First-principles data

* Ta6W5Mo in Immm: PET-OMAD-S (machine-learned potential) shear modulus (Hill average) 57.83 GPa, Young's modulus (Hill average) 160.0 GPa, Poisson's ratio (Hill average) 0.384, longitudinal speed of sound in a polycrystal 4.172 km/s, transverse speed of sound in a polycrystal 1.811 km/s, elastic Debye temperature 239.3 K
* Y2AuAg3(110) in P4mm, 10.4 Å film: r2SCAN+SOC (remark: doubtful: it includes the strain energy of another functional's geometry) surface energy 1.03 J/m²
* KRhTe2 in R3m, Sn(Rh) defect, 1 in 7: HSE06 (remark: doubtful: it includes the strain energy of another functional's geometry) substitution energy 1.44 eV
* ZrPd2 in I4/mmm, neutral Pd-on-Zr antisite, 27-atom cell, Pd-rich: PBEsol formation energy -0.89 eV
* Cs2Sr2STe2 in C2/m: PBEsol shear modulus (Hill average) 6.35 GPa, Young's modulus (Hill average) 16.58 GPa, Poisson's ratio (Hill average) 0.305, longitudinal speed of sound in a polycrystal 2.415 km/s, transverse speed of sound in a polycrystal 1.279 km/s, elastic Debye temperature 120.1 K
* TiNbMoAl in P4mm, (110) surface, 4.6 Å film: r2SCAN surface energy 2.25 J/m²
* alumina in P6_3/mmc: r2SCAN lattice constant a 3.007 Å, lattice constant c 11.53 Å; vs expt.: a = 5.63 Å (χ)
* Cr3W3B8 in P-1: r2SCAN (remark: doubtful) energy of mixing from Cr3B4 and W3B4 in the Immm structure -25.16 meV/atom
* Na3Ba3As2Bi in P-62m: optPBE-vdW hole mass (harmonic mean over directions) 0.252 m_e
* Ti2GaC(11-20) in R3m, 6.1 Å film: r2SCAN density of states within about 0.2 eV of the Fermi level 0.821 states/eV per atom
* Na2ScSbS4 in P2/m: PBEsol elastic Debye temperature 368.4 K
* La2RhZn3 in Pmm2, Pt(Rh) defect, 1 in 4: HSE06 density of states within about 0.4 eV of the Fermi level 0.615 states/eV per atom
* Ti2Ta5(100) in I4/mmm, 8.2 Å film: PBEsol density of states within about 0.2 eV of the Fermi level 1.222 states/eV per atom
* Zr10Ga3Sb3 in P-62m, neutral Zr vacancy (8-fold site), 32-atom cell: r2SCAN mean outward shift of the defect site's first shell of neighbours -0.064 Å, largest shift of a host atom 0.178 Å
* Au3Cu5 in Cmmm, Cu(Au)⁰ defect (next to 4 Au and 8 Cu), 32-atom cell, Cu-rich: PBEsol formation energy -0.02 eV
* Cs2AcBiTe4 in P2/m: r2SCAN mean distance from Cs to its 6 nearest neighbours 3.867 Å
* Ca2Pt4ZnSn3 in P-4m2, neutral Sn vacancy (4-fold site), 30-atom cell: r2SCAN mean outward shift of the defect site's first shell of neighbours -0.808 Å, largest shift of a host atom 0.815 Å
* Au2Ga2Sb(0001) in P6_3/mmc, 19.2 Å film: r2SCAN+SOC surface energy 0.67 J/m²
* Pd3Au13 in Amm2, neutral Au vacancy (site 1 of 7), 32-atom cell, Pd-rich: r2SCAN formation energy 0.60 eV
* orthorhombic CaVO3(100) in Pnma, 5.3 Å film: r2SCAN (remark: doubtful) work function 2.66 eV
* ordered Mg0.5Zn0.5O(100) in P-4m2, 14.6 Å film: SevenNet-l3i5+D3(BJ) (machine-learned potential) surface energy 1.41 J/m²
* Ba2ScIrO6 in Fm-3m, Br(O) defect, 1 in 18: r2SCAN substitution energy 3.77 eV
* FeIn2Se4 in I-42m, Li substituting for Fe, 1 in 5: r2SCAN density of states within about 0.4 eV of the Fermi level 0.153 states/eV per atom, spin polarisation near the Fermi level -92.34 %, net spin moment of the cell 17 μB, largest spin moment on one atom 3.534 μB
* LaRuPdSi2 in I-4m2: PET-MAD-S 1.6 (machine-learned potential) (remark: without LO-TO splitting) highest zone-center phonon 321 cm⁻¹